First-principles data

DFT-r2SCAN run on Sn4SSe2Te in R3m finished: density = 5.803 g/cm³, mean distance to the nearest neighbour = 2.899 Å, lattice constant a = 4.268 Å, lattice constant c = 43.13 Å, mean distance from the Sn site to its first shell of neighbours = 3.048 Å
r2SCAN+rVV10 run on ordered Hf₀.₂Zr₀.₈Se₂ in #164 finished: density = 5.777 g/cm³, mean distance to the nearest neighbour = 2.687 Å, lattice constant a = 3.781 Å, lattice constant c = 30.95 Å, mean distance from the Zr site to its 6 nearest neighbours = 2.690 Å